Calculated properties

With BEEF-vdW on rev-vdW-DF2 geometries, we obtain for an ordered monolayer of the amine C12H27N (R-NH2 → RNH2*, R = dodecyl) on bare Al(111) (remark: not checked against measurements; a thicker slab binds a little more weakly; a small difference, which magnifies errors) a reaction energy per added molecule (on going from 3.63 to 4.15 per nm², negative if favourable) of 1.5 eV and a reaction energy per added molecule (on going from 4.15 to 4.84 per nm², negative if favourable) of -1.5 eV.
Calculations on lanthanum substituting for indium in ordered In₀.₅Al₀.₅P in P-4m2, no. 115 with r²SCAN yield a Bader charge of the La atom (defect charge 0) of 1.71 e.
Calculations on the complex formed by silicon substituting for hafnium and tungsten substituting for hafnium in monoclinic HfO₂ (M_tot = 2 μ_B at q = -2, M_tot = 1 μ_B at q = -3, metastable state at q = -2) with HISS + one-dimensional multiphonon theory with HSE06 coupling (remark: the pair isn't bound at some charges; such values missed their lab check badly, and real capture can be far faster) yield a direct multiphonon capture cross-section at 300 K (electron capture at charge -2) of 1.6e-18 cm².
Calculations on a 6-atom Re cluster on bare β-Mo2N(001) (unreacted with the surface) with GGA-PBEsol (remark: the same calculation in r2SCAN+rVV10 missed its lab check; a larger cell may hold a lower, longer shape; rests on an intact structure that is metastable against reacting with the surface) yield an energy of the heaped or upright form less the flat-lying form of -1.11 eV.